Within HLE16, a Ba atom occupying a Sr lattice site (8-fold site) in tetragonal Sr₃Sc₂O₆ [I4/mmm, tetragonal] (1 out of 9) is found to have a calculated maximum gap around the Fermi energy of 3.954 eV and a calculated E_LUMO − E_HOMO of 3.954 eV.

Within r²SCAN+D3(BJ)-ATM, a Si atom occupying a N lattice site in monoclinic Sc₃NO₃ [P2₁/m, monoclinic] (1 out of 4) is found to have a calculated maximum gap around the Fermi energy of 0.685 eV and a calculated E_LUMO − E_HOMO of 0.097 eV.

Within DSH, monoclinic KHO [P2₁/c, monoclinic] is found to have a calculated maximum gap around the Fermi energy of 8.351 eV and a calculated E_LUMO − E_HOMO of 8.351 eV.

A Te atom occupying a Se lattice site (next to 1 Pt and 2 Ti) in monoclinic TiPtS₂Se₂ [Pm, monoclinic] (1 out of 8) was studied in r²SCANh+SOC, where its calculated maximum gap around the Fermi energy equals 0.792 eV and its calculated E_LUMO − E_HOMO equals 0.792 eV.